{"compound": "NiAuAgIn2", "space_group": "P3m1", "system": "neutral B interstitial defect (B_i), supercell of 30 atoms", "method": "DFT (PBEsol)", "remark": "doubtful: the cells may differ in a second way, such as a distortion that only some of them made, so their differences needn't come from the stated change", "density of states within about 0.4 eV of the Fermi energy [states/eV per atom]": 0.445}
{"compound": "BaCu2Sb2", "space_group": "P4/nmm", "system": "neutral Ba vacancy defect (Vac_Ba), supercell of 30 atoms", "method": "HSE12s", "density of states within about 0.4 eV of the Fermi energy [states/eV per atom]": 0.335}